Computed values

Crystal; Symmetry; Theory; Result
Ag2CuPt; P4mm; r²SCAN; "field gradient Vzz (Cu) 0.20 ×10²¹ V/m²; field gradient's asymmetry (Cu) 0.00; quadrupole coupling size (Cu) 1.06 MHz; highest NQR line (Cu) 0.532 MHz"
Zr4YN4; I4/m; r²SCAN; "field gradient Vzz (Y) 7.78 ×10²¹ V/m²; field gradient's asymmetry (Y) 0.00; field gradient Vzz (Zr) 2.61 ×10²¹ V/m²; field gradient's asymmetry (Zr) 0.71; quadrupole coupling size (Zr) 11.1 MHz; highest NQR line (Zr) 3.08 MHz"
Ga4RuLa; Cmcm; r²SCAN; "field gradient Vzz (La) 6.92 ×10²¹ V/m²; field gradient's asymmetry (La) 0.53; quadrupole coupling size (La) 34.5 MHz; highest NQR line (La) 7.17 MHz; field gradient Vzz (Ru) -4.83 ×10²¹ V/m²; field gradient's asymmetry (Ru) 0.48"
Al2BaSi2; Cmcm; r²SCAN; "field gradient Vzz (Ba) -4.15 ×10²¹ V/m²; field gradient's asymmetry (Ba) 0.04; quadrupole coupling size (Ba) 23.7 MHz; highest NQR line (Ba) 11.9 MHz; field gradient Vzz (Al) 0.97 ×10²¹ V/m²; field gradient's asymmetry (Al) 0.26"